At the r2SCAN-D4/SMD//B3LYP-D4 level, the breaking of the germanium–oxygen bond of Ge(OH)3-OSiH3, a cluster mimicking the oxide formed from SiGe, by the F⁻ ion in water (4 further explicit waters, etchant at 1 mol/L, associative path) (remark: this method missed its lab check) shows a Gibbs energy of the reactant complex relative to the separated reactants (25 °C) of -1.3 kJ/mol, a Gibbs energy of the first transition state relative to the separated reactants (Ge-F forms, 25 °C) of 14.2 kJ/mol, a Gibbs energy of the intermediate relative to the separated reactants (adduct, 25 °C) of -10.3 kJ/mol, a Gibbs energy of the second transition state relative to the separated reactants (Ge-O breaks, 25 °C) of 40.3 kJ/mol and a Gibbs energy of the product complex relative to the separated reactants (25 °C) of -1.4 kJ/mol.
At the r2SCAN ΔSCF on r2SCAN+rVV10 geometries level, an N atom (in a molecule with no bond to the surface; bonded to 3 C; accepting an H bond from O) of intact adsorbed NEt3 on (OH + H)/Si(100)-(2×1) (one pair per dimer, all OH on one side of the row) (coverage 0.85 per nm²) (remark: the surface is metastable, as it has a lower form) shows a core-level N 1s binding energy (from the vacuum level of the adsorbate-free surface, calibrated to one measured line) of 404.11 eV.
According to DFT-LDA, polar orthorhombic (Pca21) Hf0.5Zr0.5O2 with Sc on 12.5% of the cation sites and Mo on 6.25% of the cation sites (stress-free, one quasi-random Hf13Zr13Sc4Mo2O64 cell, single domain, axis 1 the long one and 3 along the polarization as counted from fluorite) (remark: not checked against measurements) has an elastic constant C44 of 85 GPa, an elastic constant C55 of 84 GPa and an elastic constant C66 of 121 GPa.
At the ωB97M-V//r2SCAN+rVV10 level, F2 at the clean hexagonal La2O3(0001) surface (coverage 0.83 per nm², reacted: split into 2 × F (on La), 1 F-F bond opened) (remark: not checked against measurements) shows a reactive adsorption energy from the gas (negative if exothermic) of -5.47 eV.
At the LAK with a full core hole on r2SCAN geometries level, an O atom (neighbours In at 2.05 Å (which has 4 O), In at 2.07 Å (5 O), In at 2.11 Å (5 O); 2.75 Å from the defect) at an O vacancy (charge 0; the missing O was bonded to 3 In; nearest metals In at 1.9 Å, In at 2.5 Å, In at 2.5 Å, In at 3.1 Å and In at 3.3 Å) in In-Zn-O in the amorphous phase (In:Zn at. ratio 5:1) (1 eV broadening, energy scale calibrated to ZnO's measured peak) (remark: not checked against measurements; a learned potential made the glass; it may ionize in a larger cell) shows a peak cross-section of the O K-edge absorption (1st of 3 peaks) of 0.77 Mb, a peak cross-section of the O K-edge absorption (2nd of 3 peaks) of 0.89 Mb and a peak cross-section of the O K-edge absorption (3rd of 3 peaks) of 0.56 Mb.
According to GGA-PBEsol, randomly placed Pd atoms on Ta sites in Ta (tantalum) [#229] (12.0 per 100 lattice sites) has a density of 16.7 g/cm³ and a volume change from the perfect crystal with as many sites (uncertain by 0.5 points or more) of -2.4 %.
At the r2SCAN with HSE06 band edges level, a cerium dopant on an indium site in ordered In0.125Al0.875N [#8] (an ordered alloy) (remark: less sure for a partly filled d or f shell; the host's gap may be too narrow; not checked against measurements) shows a transition level above valence band (+1/0) of 2.96 eV and a transition level below conduction band (+1/0) of 1.57 eV.
At the DD-PBE0 on HSE06 geometries level, a defect pair of a silicon dopant on an arsenic site and a silicon dopant on an arsenic site in zinc blende gallium arsenide [#216] (charge -1, spin 1/2, about C2v symmetry, nucleus: As with 4 Ga at 2.45 to 2.46 Å, 4.01 Å from the atom with the most spin, mean of 2 alike) (remark: probably depends on the cell's size) shows a quadrupole coupling eQVzz/h of ⁷⁵As of -23.8 MHz and a net spin on the atom (in its Voronoi cell) of 0.012 electrons.